{"compound": "Al8SbAs7", "space_group": "F-43m", "system": "Mg on Al's site, an ordered alloy, on the 16e site with 3 As + 1 Sb neighbours at a mean 2.49 Å", "method": "DFT (r2SCAN)", "Bader charge on Mg for defect charge state q = -1 [e]": 1.59}